Q: What does r²SCAN+U, from the elastic constants give for Mo15Y16O48Te [P-1]?
A: The longitudinal sound velocity vl (polycrystalline average) is 6.49 km s⁻¹, the transverse elastic wave velocity vt of the polycrystalline material is 3.24 km s⁻¹ and the Debye temperature θD calculated from elastic constants is 465 K.

Q: What does HSE06 give for Y2O4 [C2/m]?
A: The static k value is 11.

Task: estimate the r2SCAN result for La2N [R-3m].
Answer: net magnetization 0.3 μB per atom

Task: estimate the r2SCAN result for Sn2Ni3Y [P-62m].
Answer: formation energy per atom -0.4 eV/atom